Calculations on A15 vanadium-gallium (+1.5% [001] uniaxial strain) with PBE yield a mass density of 6.714 g/cm3, a mean nearest-neighbour distance of 2.441 Å, a minimum distance from V to its nearest neighbors of 2.331 Å, a maximum first-shell V–neighbour separation r_max of 2.975 Å and a mean strain normal to the load axis of -0.563 %. Experimentally, unstrained V3Ga (A15 (Cr3Si type), Pm-3n) has a density of 6.6 g/cm³.

With PBE, we obtain for TlCdCl3 (space group Pm-3m) a mass density of 4.885 g/cm3, a mean nearest-neighbour distance of 2.837 Å, a lattice parameter along the a axis of 5.239 Å and a mean Tl-site bond distance (CN = 12) of 3.705 Å. In the lab, TlCdCl3 (phase not stated) shows a density of 5.31 g/cm³.

Calculations on SbNbO4 (space group Cmmm) with PBEsol yield a mass density of 5.825 g/cm3, a mean nearest-neighbour distance of 2.026 Å, a lattice parameter along the a axis of 7.013 Å, a b-axis lattice constant of 7.125 Å, a c of 3.180 Å and a mean Sb-site bond distance (CN = 6) of 2.243 Å. Experiment gives SbNbO4 (stibiocolumbite, Pna21) a density of 5.68 g/cm³.

With r²SCAN, we obtain for In4P2AsSb (space group I-42m) a mass density of 5.207 g/cm3, a mean nearest-neighbour distance of 2.617 Å, a lattice parameter along the a axis of 6.121 Å and a c of 24.44 Å.

With PBEsol, we obtain for Pb2ZrSnO6 (space group I4mm) a mass density of 8.512 g/cm3, a mean nearest-neighbour distance of 2.140 Å, a lattice parameter along the a axis of 5.818 Å, a c of 8.303 Å and a mean Zr-site bond distance (CN = 6) of 2.082 Å.

Calculations on NiCu7 (space group Fm-3m, no. 225) (under biaxial strain of -2.4% in the (001) plane) with PBEsol yield a mass density of 9.495 g/cm3, a mean nearest-neighbour distance of 2.451 Å, a minimum distance from Ni to its nearest neighbors of 2.451 Å, a maximum first-shell Ni–neighbour separation r_max of 2.522 Å and a relative change in the (001) interplanar spacing of 3.244 %.

Calculations on C14 Os2Hf with r²SCAN yield a mass density of 18.77 g/cm3, a mean nearest-neighbour distance of 2.691 Å, a lattice parameter along the a axis of 5.173 Å, a c of 8.533 Å and a mean Hf-site bond distance (CN = 16) of 3.073 Å. As measured, Os2Hf (P63/mmc) has a = 5.184, c = 8.468 Å (C14).

Calculations on NiSi (nickel monosilicide) (space group Fm-3m, no. 225) with PBEsol yield a mass density of 5.610 g/cm3, a mean nearest-neighbour distance of 2.342 Å, a lattice parameter along the a axis of 4.684 Å and a closest interatomic contact involving nickel of 2.342 Å. Measurements on NiSi (B31 (MnP type), Pnma) find a density of 5.86 g/cm³.

Calculations on MgSrLi2P2O8 (space group P-3, no. 147) with PBE yield a mass density of 3.404 g/cm3, a mean nearest-neighbour distance of 1.736 Å, a lattice parameter along the a axis of 5.041 Å, a c of 6.998 Å and a mean Sr-site bond distance (CN = 12) of 2.827 Å.

With PBEsol, we obtain for Mg4Zn3O7 (space group C2/m) (C2/m order with 48% unlike pairs) a mass density of 5.053 g/cm3, a mean nearest-neighbour distance of 2.105 Å, a lattice parameter along the a axis of 13.04 Å, a b-axis lattice constant of 3.000 Å, a c of 7.349 Å and an angle between the a and c axes of the conventional cell of 112.1 deg.

With r²SCAN, we obtain for BaMgHfZrO6 (space group I-4) a mass density of 6.654 g/cm3, a mean nearest-neighbour distance of 2.161 Å, a lattice parameter along the a axis of 5.651 Å, a c of 8.241 Å and a mean Mg-site bond distance (CN = 4) of 2.237 Å.

With PBEsol, we obtain for AlBNSb (space group Pmm2) a mass density of 4.988 g/cm3, a mean nearest-neighbour distance of 1.888 Å, a lattice parameter along the a axis of 2.762 Å, a b-axis lattice constant of 3.786 Å, a c of 5.527 Å and a mean Sb-site bond distance (CN = 2) of 2.418 Å.

With PBE, we obtain for Ga2TlP3 (space group I-4m2, no. 119) a mass density of 5.222 g/cm3, a mean nearest-neighbour distance of 2.436 Å, a lattice parameter along the a axis of 4.014 Å, a c of 17.24 Å and a mean Ga-site bond distance (CN = 4) of 2.408 Å.

Calculations on Hg5PbSeTe5 (space group P3m1, no. 156) with PBE yield a mass density of 7.092 g/cm3, a mean nearest-neighbour distance of 2.869 Å, a lattice parameter along the a axis of 4.662 Å, a c of 23.97 Å and a mean Hg-site bond distance (CN = 4) of 2.857 Å.

With PBE, we obtain for MoZrHf2O8 (space group P2, no. 3) a mass density of 6.644 g/cm3, a mean nearest-neighbour distance of 2.052 Å, a lattice parameter along the a axis of 5.678 Å, a b-axis lattice constant of 5.680 Å, a c of 5.930 Å and an angle between the a and c axes of the conventional cell of 118.5 deg.

Calculations on In6NP2As3 (space group P3m1) with PBEsol yield a mass density of 5.477 g/cm3, a mean nearest-neighbour distance of 2.482 Å, a lattice parameter along the a axis of 4.127 Å, a c of 20.34 Å and a mean distance between the In site and its first-shell neighbors of 2.529 Å.

With PBEsol, we obtain for CoZnO2 (space group R-3m) (started as C2/m) a mass density of 6.902 g/cm3, a mean nearest-neighbour distance of 2.110 Å, a lattice parameter along the a axis of 2.931 Å, a c of 15.17 Å and a closest interatomic contact involving cobalt of 2.115 Å.

With PBEsol, we obtain for Y2Co8GaAl (space group Cmmm) a mass density of 7.544 g/cm3, a mean nearest-neighbour distance of 2.444 Å, a lattice parameter along the a axis of 4.819 Å, a b-axis lattice constant of 8.617 Å, a c of 7.909 Å and a mean distance between the Co site and its first-shell neighbors of 2.420 Å.

Calculations on BiCuAu (space group P4/nmm, no. 129) with PBEsol yield a mass density of 13.36 g/cm3, a mean nearest-neighbour distance of 2.700 Å, a lattice parameter along the a axis of 4.200 Å, a c of 6.619 Å and a mean distance between the Bi site and its first-shell neighbors of 2.784 Å.

Calculations on MnTiLa2O6 (space group P4/mmm, no. 123) with PBE yield a mass density of 6.549 g/cm3, a mean nearest-neighbour distance of 2.106 Å, a lattice parameter along the a axis of 3.942 Å, a c of 7.775 Å and a mean Mn-site bond distance (CN = 6) of 1.960 Å.

With PBEsol, we obtain for cubic strontium fluoride (under biaxial strain of -0.75% in the (001) plane) a mass density of 4.390 g/cm3, a mean nearest-neighbour distance of 2.490 Å, a minimum distance from F to its nearest neighbors of 2.490 Å, a maximum first-shell F–neighbour separation r_max of 2.490 Å and a relative change in the (001) interplanar spacing of 0.572 %. As measured, unstrained SrF2 (Fm-3m) has a density of 4.24 g/cm³ (theoretical full density).

With r²SCAN, we obtain for Pt6GeSi2 (space group P-6, no. 174) a mass density of 16.13 g/cm3, a mean nearest-neighbour distance of 2.458 Å, a lattice parameter along the a axis of 6.536 Å, a c of 3.616 Å and a mean distance between the Pt site and its first-shell neighbors of 2.705 Å.

With r²SCAN, we obtain for MoWTaAs3 (space group Amm2, no. 38) a mass density of 11.42 g/cm3, a mean nearest-neighbour distance of 2.569 Å, a lattice parameter along the a axis of 3.367 Å, a b-axis lattice constant of 3.371 Å, a c of 17.56 Å and a mean As-site bond distance (CN = 6) of 2.575 Å.

Calculations on Re2YSiC (space group Cmcm, no. 63) with PBE yield a mass density of 10.60 g/cm3, a mean nearest-neighbour distance of 2.211 Å, a lattice parameter along the a axis of 3.953 Å, a b-axis lattice constant of 10.93 Å, a c of 7.276 Å and a mean Y-site bond distance (CN = 17) of 3.164 Å.